Simulation summary

B substituting for Si at the Σ5 (310)[001] symmetric tilt grain boundary in fluorite CoSi2 (one solute atom per 0.89 nm²) was studied in RPBE (remark: not checked against measurements), where its segregation energy from a substitutional site in bulk CoSi2 (negative if bound) (most stable site) equals -1.59 eV.
Within r²SCAN, a vacant N site close to the coherent, pseudomorphic Al0.25Ga0.75N/GaN(0001) interface (1.6 Å into the Al0.25Ga0.75N from interface 2, the N face, (000-1), of GaN against Al0.25Ga0.75N, at a site bonded to 1 Al + 3 Ga) (remark: one site in one model; shallow levels aren't counted) is found to have a stable charge across the gap of GaN of 1 e.
the isolated neutral Lu–Pt diatomic system (lowest electronic state found, relative to the separate atoms) was studied in scalar-relativistic Hartree-Fock (remark: not checked against measurements), where its interaction energy (1 Å apart) equals 278.4 eV.
the reaction HF* → F* + H* on Al/Ni-terminated NiAl(110) was studied in optB88-vdW//rev-vdW-DF2 (remark: not checked against measurements), where its reaction energy (each species adsorbed separately) equals -1.14 eV.